tetragonal Li$_{2}$In$_{5}$As$_{3}$Te$_{4}$ (I-4m2) by r²SCAN+rVV10 -> density ρ 5.15 g/cm^3, decomposition energy (negative if stable) 8 meV atom⁻¹, cohesive energy 3.12 eV per atom